Within DFT-PBE, Bi2O2Te (No. 139) is found to have a density of states within about 0.2 eV of the Fermi level of 0.037 states/eV per atom, a shear modulus (Hill average) of 33.55 GPa, a Young's modulus (Hill average) of 86.78 GPa, an elastic constant C11 of 131.8 GPa, an elastic constant C12 of 63.80 GPa and an elastic constant C13 of 40.51 GPa. Within DFT (LDA), La2Bi (I4/mmm) (+0.75% biaxial strain in the (001) plane) is found to have a density of states within about 0.2 eV of the Fermi level of 1.388 states/eV per atom. Within DFT-PBEsol, TaNbN2 (P-3m1) is found to have a density of states within about 0.2 eV of the Fermi level of 0.204 states/eV per atom. ordered TaAs0.5P0.5 (No. 44) (biaxially strained by -0.8% in the (100) plane) was studied in DFT-PBE (remark: doubtful: the k-mesh, or the interpolation on it, may be too coarse), where its density of states within about 0.2 eV of the Fermi level equals 0.125 states/eV per atom.